Simulation summary

[DFT-PBEsol] Ag4Cu3Pd3 (Cmmm) (remark: doubtful: the cell and its end members may not have kept one structure): energy of mixing from Ag2Cu3 and Ag2Pd3 in the I4/mmm structure = -47.72 meV/atom